Computed values

1. Nb8Cu2AlIn in P422: AM05 (remark: doubtful: it includes the strain energy of another functional's geometry) enthalpy of mixing ΔH_mix from the I422 end members Nb4CuIn and Nb4CuAl -9.013 meV/atom